Simulation summary

r2SCAN predicts that KNaNpO3 in P21/m, #11 has an electron density-of-states effective mass of 11 m_e, a Nc at 300 K of 9.2e+20 cm^-3, a CB1–CB2 separation within the CBM spin channel of 0.00 eV, an opposite-spin CB edge relative to the overall CB minimum of 0.36 eV, a hole effective mass of 12 m_e and a hole DOS mass mdh of 9.1 m_e.
r2SCAN+U gives CoMn2(PO4)3 in P-1, #2 an electron density-of-states effective mass of 2.0 m_e, a Nc at 300 K of 7.3e+19 cm^-3, a CB1–CB2 separation within the CBM spin channel of 0.21 eV, an opposite-spin CB edge relative to the overall CB minimum of 0.02 eV, a hole effective mass of 2.4 m_e and a hole DOS mass mdh of 2.2 m_e.
r2SCAN+U predicts that Bi4CoFe3O12 in P1, #1 has an electron density-of-states effective mass of 8.1 m_e, a Nc at 300 K of 5.8e+20 cm^-3, a CB1–CB2 separation within the CBM spin channel of 0.02 eV, a hole effective mass of 1.9 m_e, a hole DOS mass mdh of 2.5 m_e and a 300 K effective density of valence-band states NV of 1e+20 cm^-3.
r2SCAN gives La2PuN4 in Pbam an electron density-of-states effective mass of 6.4 m_e, a Nc at 300 K of 4.1e+20 cm^-3, a CB1–CB2 separation within the CBM spin channel of 0.00 eV, a hole effective mass of 11 m_e, a hole DOS mass mdh of 18 m_e and a 300 K effective density of valence-band states NV of 1.9e+21 cm^-3.